DFT results

At the r²SCAN level, H_i in amorphous InGaZnO<sub>4</sub> generated with a cooling rate of 3 K/ps (q = -1, d(H–Zn) = 1.73 Å, d(H–In) = 1.80 Å, d<sub>min</sub>(H···O) = 2.49 Å) (remark: a learned potential made the glass; this method's wavenumbers just missed their lab check) shows a highest hydrogen mode frequency, harmonic of 1656 cm⁻¹ and a Bader charge of the hydrogen atom of -0.42 e.